Simulation summary

| Crystal | System | Functional | Remark | Isotropic part of the ²⁵Mg hyperfine tensor [MHz] | b(²⁵Mg) = (A∥ − a)/2 [MHz] |
|---|---|---|---|---|---|
| magnesium oxide (MgO) | gallium-titanium pair (Ga_Mg–Ti_Mg), charge 0, spin 1/2, about C2v symmetry, nucleus: Mg with 6 O at 2.01 to 2.12 Å, 5.0 Å from the atom with the most spin, mean of 2 alike | hybrid DFT (HSE06) | this charge is never the stable one; the isotropic part lacks core polarization | 0.88 | -0.04 |